DFT results

formula & symmetry & case & theory & surface energy [J/m2] \\
\hline
KZrS2F & P21/m & (10-1) surface & r2SCAN+rVV10 & 0.36 \\
Mn$_{5}$Co$_{6}$Ge (01$\bar{1}$3) & P$\bar{3}$m1 & - & r2SCAN & 2.42 \\
GeS$_{2}$-II (101) & - & - & r2SCAN+rVV10 & 0.69 \\
C$_{6}$H$_{12}$PN$_{3}$ (10$\bar{1}$1) & R3m & - & r2SCAN & 0.05 \\
CaRuO4 & P-1 & (001) surface & r2SCAN & 0.48 \\
HfZr$_{2}$Rh$_{3}$ (112) & Immm & - & r2SCAN & 1.88 \\
MnFe$_{2}$Co$_{3}$ (111) & P4/mmm & - & r2SCAN & 2.89 \\
Si$_{3}$Te$_{2}$Se (10$\bar{1}$1) & P$\bar{3}$m1 & - & r2SCAN+rVV10 & 0.37 \\
NbNi (10$\bar{1}$4) & R$\bar{3}$m & - & r2SCAN & 2.61 \\
FeRh$_{6}$B$_{3}$ (20$\bar{1}$) & Cm & - & r2SCAN & 2.19 \\
Ti$_{5}$SnSb$_{2}$ (112) & I4/mcm & - & r2SCAN & 1.25 \\
ordered AuBr$_{0.5}$Cl$_{1.5}$ ($\bar{1}$11) & P$\bar{1}$ & - & r2SCAN+rVV10 & 0.21 \\